Computed values

crystal & case & method & remark & result \\
\hline
HCOOH(ads) → CHOH(ads) + O(ads) on Rh(111) at a CH2CHCH2 precoverage of 3.0 nm⁻² & 1.01 nm² surface supercell & r2SCAN+rVV10//rev-vdW-DF2 & the same calculation in rev-vdW-DF2 missed its lab check on clean surfaces' barriers; the slab's lower magnetic state isn't used & activation energy from the adsorbed reactant 0.92 eV \\
HI* dissociation into H* and I* on CH3-covered Ru(0001) (CH3 coverage 6.9 nm⁻²) & 1.02 nm² surface supercell & r2SCAN+rVV10//rev-vdW-DF2 & the same calculation in rev-vdW-DF2 missed its lab check on clean surfaces' barriers; the saddle has no imaginary mode on a rigid slab; the saddle is mainly another motion than the bond's breaking & activation energy from the adsorbed reactant 0.21 eV; activation energy of the reverse reaction from the separately adsorbed products 2.53 eV \\